DFT results

When Ta5Ni (P4/mmm) is calculated with TASK, the calculated VBM–CBM gap is 0.00 eV.

When HfSeTe (P3m1) is calculated with PBEsol+SOC, the calculated VBM–CBM gap is 0.00 eV.